Calculated properties

Calculations on KScAu2Al2 in Cm, No. 8 with PET-OMat-S (machine-learned potential) (remark: without LO-TO splitting) yield a highest Γ-point phonon frequency of 322 cm^-1.